With PBEsol on HSE06 geometries, we obtain for F on O's site next to Ge on Zr's site in monoclinic ZrO2 (P21/c) (charge 0, spin 1/2, on the O site with 3 Zr at a mean 2.09 Å, about C1 symmetry, nucleus: Ge with 4 O at 1.83 to 2.23 Å, part of the defect and with the most spin) (remark: this charge is never the stable one; the isotropic part lacks core polarization) an isotropic component of the germanium-73 hyperfine tensor of -999 MHz and a ⁷³Ge axial hyperfine parameter b (defined by A∥ = a + 2b) of -11.4 MHz.
Calculations on Si on Ge's site next to Y on Ge's site in alpha-quartz GeO2 (P3121) (charge 0, spin 1/2, about C1 symmetry, nucleus: Ge with 4 O at 1.73 to 1.74 Å, 4.42 Å from the atom with the most spin) with r2SCAN on HSE06 geometries (remark: a lower, rearranged state exists; the isotropic part lacks core polarization) yield an isotropic component of the germanium-73 hyperfine tensor of 1.02 MHz and a ⁷³Ge axial hyperfine parameter b (defined by A∥ = a + 2b) of -0.03 MHz.
Calculations on a complex of carbon at a substitutional site and the vacancy in diamond-cubic Ge (Fd3̄m, no. 227) (at the measured lattice, charge -2, spin 1, about Cs symmetry, nucleus: Ge with 4 Ge at 2.44 to 2.48 Å, 3.55 Å from the atom with the most spin, mean of 2 alike) with DD-PBE0 on HSE06 geometries (remark: the isotropic part lacks core polarization) yield an isotropic component of the germanium-73 hyperfine tensor of -5.89 MHz and a ⁷³Ge axial hyperfine parameter b (defined by A∥ = a + 2b) of -1.27 MHz.
Calculations on Se on Si's site in zinc-blende SiGe (F-43m) (an ordered alloy, charge +1, spin 1/2, about Td symmetry, nucleus: Ge with 4 Si at 2.40 Å, 7.69 Å from the atom with the most spin, mean of 12 alike) with r2SCAN on HSE06 geometries (remark: the isotropic part lacks core polarization) yield an isotropic component of the germanium-73 hyperfine tensor of -1.61 MHz and a ⁷³Ge axial hyperfine parameter b (defined by A∥ = a + 2b) of -0.11 MHz.
Calculations on a complex of germanium at the aluminum position and germanium at the aluminum position in α-Al₂O₃ (R3̄c, no. 167) (charge +1, spin 1/2, about C3 symmetry, nucleus: Ge with 3 O at 1.89 Å, part of the defect and with the most spin) with r2SCAN on HSE06 geometries (remark: this charge is never the stable one; the isotropic part lacks core polarization) yield an isotropic component of the germanium-73 hyperfine tensor of -1524 MHz and a ⁷³Ge axial hyperfine parameter b (defined by A∥ = a + 2b) of -4.06 MHz.